- LiIn3O2 (space group R-3m, #166): PBEsol lowest Γ-point phonon frequency excluding acoustic modes (imaginary reported as negative) -70.70 cm⁻¹
- ordered Ta0.5Nb0.5P (space group Imm2, #44), +3% biaxial strain in the (100) plane: PET-OMat-S+D3(BJ) (machine-learned potential) lowest Γ-point phonon frequency excluding acoustic modes (imaginary reported as negative) 157.7 cm⁻¹
- GeSi5 (space group Pmma, #51), at 3 GPa: SevenNet-0 (machine-learned potential) lowest Γ-point phonon frequency excluding acoustic modes (imaginary reported as negative) 82.85 cm⁻¹
- Mg2YCSb (space group P4/mmm, #123): PET-OMAD-S (machine-learned potential) lowest Γ-point phonon frequency excluding acoustic modes (imaginary reported as negative) 64.61 cm⁻¹
- calcite-type zinc carbonate, -3.6% uniaxial strain along [0001]: PET-MAD-S 1.6 (machine-learned potential) lowest Γ-point phonon frequency excluding acoustic modes (imaginary reported as negative) 143.0 cm⁻¹
- ordered ZnS0.5Se0.5 (space group P3m1, #156), -1.5% uniaxial strain along [11-20]: PET-OMat-S (machine-learned potential) lowest Γ-point phonon frequency excluding acoustic modes (imaginary reported as negative) 61.25 cm⁻¹
- GaAl3N4 (space group Pm), +2.25% biaxial strain in the (001) plane, other dimensions held: PBEsol lowest Γ-point phonon frequency excluding acoustic modes (imaginary reported as negative) 175.8 cm⁻¹, average high-frequency dielectric constant 4.968, long-wavelength index of refraction (isotropic average) 2.229
- ordered In0.5Ga0.25Al0.25Sb (space group P3m1, #156): PET-MAD-S 1.6 (machine-learned potential) lowest Γ-point phonon frequency excluding acoustic modes (imaginary reported as negative) 31.62 cm⁻¹